formula, system, functional, remark, share of the named motion in the band [%]
"trimethylsilylated amorphous SiO2 (2.1 OSiMe3 nm⁻², 2.1 OH nm⁻²)", "band of the rock of CH3 bonded to Si (mixed with the bend of OH bonded to Si; antisymmetric Si-C stretch of CH3 bonded to Si; the highest in wavenumber of 3 such; 11 modes per cell), 1.5 nm² surface cell", r2SCAN+rVV10, "one small patch, and a learned potential made the glass", 62